DFT results

TaSnTe4 in P2/m, 2D form, 2 layers by revPBE → computed bandgap energy 0.0 eV
SnSi2S5O in P1 by HSE06@PBE → computed bandgap energy 2.7 eV
PdNi in R-3m, (11-20) surface plane, 5.3 Å film by DFT-PBEsol → computed bandgap energy 0.0 eV
HfZr2TiO8 in Cmm2 by WC → computed bandgap energy 2.5 eV